We ran r²SCAN on NbNiRuIr in Pmmm and found that its DOS(E_F) (with SOC) is 0.56 per eV per atom and its atomisation energy per atom including spin-orbit effects is 6.25 eV/atom.
When Sc₁₂Co₅Sn in #71 is calculated with r²SCAN, the DOS(E_F) (with SOC) is 0.54 per eV per atom.
We ran r²SCAN+rVV10 on Ag₆BiBr₁₂ in #148 and found that its DOS(E_F) (with SOC) is 0.73 per eV per atom.
When La₈RhIr₃Au₃ in #166 is calculated with r²SCAN, the DOS(E_F) (with SOC) is 0.48 per eV per atom.